At the r2SCAN meta-GGA level, LaRu2AsN [Cmcm, #63] shows a bulk modulus K of 173 GPa.

According to DFT (PBEsol), Ba2Sc4Os2SnGe [P4/nmm, #129] has a bulk modulus K of 56 GPa.

According to r2SCAN meta-GGA, PbY2S4 [Cmcm, #63] has a bulk modulus K of 63 GPa.

At the r2SCAN meta-GGA level, Ba2In2Si3O10S [Pca2_1, #29] shows a bulk modulus K of 90 GPa.